{"formula": "substrate-free HfO₂ film 6 cation layers thick, cut parallel to the (010) plane of the monoclinic P21/c crystal", "case": "3 H₂O adsorbed on each surface per 26 Å² cell", "xc": "r²SCAN+rVV10", "remark": "not checked against measurements; some molecules are loosely bound and turn easily; sensitive to the arrangement of H; the k-mesh can miss a band edge", "ionisation energy I (mean of top and bottom faces) [eV]": 5.79, "electron affinity χ (two-surface average) [eV]": 1.07, "theoretical Eg (counting any surface states) [eV]": 4.72}